Calculated properties

initially bare Al(111), then modified (added Cl: 10.9 per nm²), recoil ejection of Cl from the surface, kick along the outward normal to the Cl atom, which has 1 Cl-Al bond to the surface and is outermost, 0.83 nm² cell at 0 K
functional: r²SCAN
r(Cl–Al) of the bond to the substrate prior to the kick: 2.08 Å
Bader partial charge on the recoil chlorine atom before it is kicked: -0.78 e
pre-recoil average Bader net charge of the aluminum atoms bonded to it: 2.37 e

oxidation of the Ge–Ge bond in the Ge model cluster GeH(GeH3)2-GeH3 by aqueous H2O2, etchant conc. 1 M, single-step oxidation, 3 added explicit H₂O
functional: ωB97M-V/SMD//B3LYP-D4
remark: this method missed its lab check
electronic energy of the transition state relative to the separated reactants (2 Ge-O bonds form, Ge-Ge breaks and O-O breaks): 120.0 kJ/mol

the reaction Si3H8* → SiH3SiH2* + SiH3* on Ni/Si-terminated NiSi(111) precovered with 6.9 Cl per nm², 1.16 nm² cell
functional: rev-vdW-DF2
remark: this method missed its lab check on clean surfaces' barriers; it binds differently on the clean surface
coverage-induced shift of the transition-state energy from its clean-surface value, both relative to the gas phase: 1.44 eV

the aqueous cleavage of the Si-N bond of SiF3-NHSiH3 (a cluster model of silicon nitride) by H3PO4, 6 further explicit waters, etchant at 1 mol/L, associative path
functional: ωB97M-V/SMD//B3LYP-D4
remark: this method missed its lab check
electronic energy of adduct INT3 minus the sum of the electronic energies of the isolated reactants: -116.9 kJ mol⁻¹
ΔE_elec of hydrogen-transfer TS4 relative to infinitely separated reactants: -106.4 kJ mol⁻¹
E_rel of intermediate 4 (adduct, electronic energy, zero at isolated reactants): -119.5 kJ mol⁻¹
electronic energy of the fifth saddle point (breaking of the silicon–nitrogen bond) measured from the separated-reactant limit: -62.0 kJ mol⁻¹
ΔE_elec of the product complex vs. separated reactants: -116.9 kJ mol⁻¹